Simulation summary

| compound | space group | system | functional | density of states within about 0.4 eV of the Fermi level [states/eV per atom] |
|---|---|---|---|---|
| Ca8BiSb5 | I-4 | Al_Sb (site 1 of 2), substitution level 1/10 | GGA-PBEsol | 0.397 |